Calculated properties

DFT-r2SCAN run on rhombohedral Ga5Al2SbAs6 (R3m) (remark: without LO-TO splitting) finished: highest optical phonon frequency at Γ = 380 cm-1